Simulation summary

the gas-phase oxidative addition Rh(Me-amd)(CO)2 + CH3CH2I → Rh(Me-amd)(C2H5)I(CO)2, Me-amd: N,N'-dimethylacetamidinate / PBE0-D3(BJ)//ωB97X-D3(BJ) (remark: the same calculation in ωB97M-V missed its lab check on transition metals' reaction enthalpies; a species has a lower, rearranged form; the path may end in a higher isomer of the product) / enthalpy change of the reaction at 298 K -50.9 kJ mol⁻¹
supported Nb_5 cluster on bare MgO(100), most stable flat-lying geometry / r²SCAN+rVV10 (remark: the flat form isn't level) / closest Nb···Nb contact within the cluster 2.21 Å / nearest-neighbor distance to a surface O atom 2.21 Å / total Bader charge of the cluster -0.13 e / Σm_Hirshfeld over the cluster atoms (spin only) 1.0 Bohr magnetons / cluster adhesion energy referenced to the unrelaxed gas-phase cluster in its supported shape (positive means bound) 5.19 eV
Si vacancy with added 3 H near the interface of pseudomorphic Si0.75Ge0.25 on Si(001), 3.4 Å from interface 1 on the Si₀.₇₅Ge₀.₂₅ side / DFT-r2SCAN (remark: one site in one model; the same calculation in HSE06 missed its lab check) / ε(0/-1) − E_VBM, Si₀.₇₅Ge₀.₂₅ 0.47 eV
the aqueous oxidation of the Si-Si bond of SiH(OH)-SiH2 in the ring SiH(OH)(SiH2)3 (a cluster model of amorphous silicon) by HO2⁻, 3 further explicit waters, etchant at 1 mol/L, multistep oxidation / ωB97M-V/C-PCM//B3LYP-D4 (remark: this method missed its lab check) / overall free-energy barrier ΔG‡ (25 °C, largest climb from the reactants or any earlier minimum, even an off-pathway one) 45.6 kJ mol⁻¹ / log10 of the per-bond transition state theory rate in s⁻¹ at 25 °C in 1 M etchant 4.8
lone Bi ad-atom on Ti(0001) / DFT-PBEsol (remark: the program warned about an electronic state) / shortest distance to an Ti atom at the most stable adsorption site 2.78 Å / vertical distance above the outermost atom of the clean surface, at the minimum-energy site 2.13 Å / absolute Hirshfeld spin moment of the adatom at its most stable site 0.01 Bohr magnetons
the aqueous cleavage of the Ge-O bond of Ge(GeH3)3-OGeH3 (a cluster model of germanium's native oxide) by acid hydrolysis with H3O⁺, 3 further explicit waters, etchant at 1 mol/L, associative path / r²SCAN-D4/SMD//B3LYP-D4 (remark: this method missed its lab check; no saddle was found, so a constrained structure stands in for it) / G(TS1) − G(separated reactants) for Ge–O formation at 25 °C 43.1 kJ mol⁻¹
MoC (P-6m2), vacancy-mediated Ni diffusion, on the Mo sublattice, in a pair with one Mo vacancy / optB86b-vdW on r²SCAN geometries (remark: not checked against measurements; activation energies built on it missed their lab check) / migration barrier within the (001) plane 2.85 eV / Em (3D), upper bound 3.38 eV / highest saddle-point energy for solute jumps, relative to the most stable solute–vacancy pair 1.99 eV
CH3OH adsorbed on Mo(110) precovered with 6.2 I per nm², 1.12 nm² cell / r²SCAN+rVV10//rev-vdW-DF2 (remark: the same calculation in rev-vdW-DF2 missed its lab check on clean surfaces) / adsorption energy E_ads (negative = bound) -0.61 eV / change in E_ads with respect to the pristine surface (positive = less strongly bound) 0.36 eV
AlH(CH₃)₂* + CuCl* → AlH(CH₃)₂Cl* + Cu* on Al/Cu-terminated θ-CuAl₂(101) / harmonic transition-state theory on r²SCAN+rVV10//rev-vdW-DF2 (remark: the same calculation in rev-vdW-DF2 missed its lab check on barriers; a bond is so stretched that an adsorbate may be little more than its pieces; further bonds break past the saddle) / log10(k_rev/s⁻¹) at 300 °C, per site at unit coverages 8.1
amorphous In-Zn oxide (In:Zn = 1:5), Zn atom (bonded to 4 O; 3.62 Å from the defect) at interstitial H (charge -1; as H on metal; nearest metals Zn at 1.6 Å, Zn at 1.9 Å, Zn at 2.1 Å, Zn at 3.0 Å and Zn at 3.1 Å) / LAK on r²SCAN geometries (remark: such values missed their lab check; a learned potential made the glass; usually not the lowest form at this charge) / C_Q (e²qQ/h) of ⁶⁷Zn -16.0 MHz
β-Si₃N₄, (Ge_Si–Si_N) defect complex, charge +2, Cs symmetry, local vibrational mode: the highest of 3, mainly a stretch of N-Si / HSE06 at r²SCAN's lattice (remark: may lie within the host's longitudinal optical band) / vibrational frequency in the harmonic approximation 1142 cm⁻¹
alpha-quartz SiO₂ (P3₂21), (P_Si–Vac_Si) defect complex, total spin moment of 1 μB in the -2 charge state and 0 μB in the -3 charge state, with a metastable structure in the -2 charge state / DFT-r2SCAN (remark: one charge is never the lowest (negative U); an unsure charge correction; less sure for a partly filled level; such energies were too low in their lab check) / classical (Franck-Condon) emission energy for radiative electron capture at charge -2 1.80 eV / vertical photoionization energy for electron emission from charge state -3 3.55 eV / Eem^vert (h⁺ capture, initial q = -3) 3.06 eV / vertical optical transition energy for hole ionization at q = -2 4.81 eV
ZrHfO₄ (Pc), (Al_Zr–Hᵢ) defect complex, spin-polarized, total moment 1 μB at charge state +1 and 0 μB at charge state 0 / HISS (remark: the same atoms are lower as another defect; the host itself traps this carrier about as well; this method missed its lab check) / (+/0) defect level above the top of the valence band 1.02 eV / (+/0) defect level below the bottom of the conduction band 5.48 eV
V2AlC (P63/mmc), Mn on Al's site / RPBE on r²SCAN geometries / μ(Mn) 3.17 Bohr magnetons
V_O–H complex near the HfO₂/GaN(0001) interface, 0.8 Å deep in a-HfO₂ on Ga-face GaN (0001), interface 1 / HISS (remark: one site in one model; includes a wider rearrangement of the stack; a lower structure may be missing; not checked against measurements) / E_bind(H) (isolated-atom reference, exothermic positive, EF at midgap of GaN) 3.28 eV
cleavage of the Ti–O bond of the titanium silicate cluster model Ti(OH)₃-OSi(OH)₃ by OH⁻ in water, hydrolysis reaction, 3 additional explicit waters, etchant concentration 1 mol/L / ωB97M-V/C-PCM//B3LYP-D4 (remark: this method missed its lab check; the vibrations don't confirm a saddle; includes the metal's uptake of water; the metal may hold too few waters; forms with a further bridge, which can be much lower, were left out) / transition-state Gibbs energy with respect to the separated reactants (Ti–O scission, 25 °C) -34.2 kJ mol⁻¹